{"formula": "hexagonal Mn3Si", "sg": "P6_3/mmc, #194", "xc": "SevenNet-0 (machine-learned potential)", "remark": "not the ground state", "elastic constant C44 [GPa]": 33.24, "Poisson's ratio (Hill average)": 0.394, "longitudinal speed of sound in a polycrystal [km/s]": 5.110, "transverse speed of sound in a polycrystal [km/s]": 2.138, "elastic Debye temperature [K]": 321.9}
{"formula": "tetragonal ZrMg2Ga", "sg": "I4/mmm, #139", "xc": "PET-OMAD-S (machine-learned potential)", "elastic constant C44 [GPa]": 18.68, "Poisson's ratio (Hill average)": 0.365}
{"formula": "rhombohedral Ti2Sn3C5", "sg": "R3m, #160", "xc": "PET-OMAD-S (machine-learned potential)", "elastic constant C44 [GPa]": 65.15, "Poisson's ratio (Hill average)": 0.300, "longitudinal speed of sound in a polycrystal [km/s]": 6.250, "transverse speed of sound in a polycrystal [km/s]": 3.343, "elastic Debye temperature [K]": 455.2}
{"formula": "tetragonal K2NiCl4", "sg": "P4/mmm, #123", "xc": "r²SCAN", "elastic constant C44 [GPa]": 9.17, "Poisson's ratio (Hill average)": 0.247, "longitudinal speed of sound in a polycrystal [km/s]": 3.545, "transverse speed of sound in a polycrystal [km/s]": 2.056, "elastic Debye temperature [K]": 222.8}
{"formula": "tetragonal LiCu2SbS4", "sg": "I-42m, #121", "xc": "PBEsol", "elastic constant C44 [GPa]": 28.99, "Poisson's ratio (Hill average)": 0.334, "longitudinal speed of sound in a polycrystal [km/s]": 4.652, "transverse speed of sound in a polycrystal [km/s]": 2.323, "elastic Debye temperature [K]": 287.5}
{"formula": "tetragonal MgWPd6", "sg": "P4/mmm, #123", "xc": "PET-OMAD-S (machine-learned potential)", "elastic constant C44 [GPa]": 101.0, "Poisson's ratio (Hill average)": 0.299, "longitudinal speed of sound in a polycrystal [km/s]": 4.941, "transverse speed of sound in a polycrystal [km/s]": 2.646, "elastic Debye temperature [K]": 358.8}
{"formula": "tetragonal AgGaGeO4", "sg": "I-4, #82", "xc": "PET-OMAD-S (machine-learned potential)", "elastic constant C44 [GPa]": 24.35, "Poisson's ratio (Hill average)": 0.369, "longitudinal speed of sound in a polycrystal [km/s]": 4.412, "transverse speed of sound in a polycrystal [km/s]": 2.010, "elastic Debye temperature [K]": 276.1}
{"formula": "trigonal Cu3CdZn2O6", "sg": "P3m1, #156", "xc": "SevenNet-l3i5 (machine-learned potential)", "elastic constant C44 [GPa]": 11.23, "Poisson's ratio (Hill average)": 0.438, "longitudinal speed of sound in a polycrystal [km/s]": 4.870, "transverse speed of sound in a polycrystal [km/s]": 1.614, "elastic Debye temperature [K]": 233.9}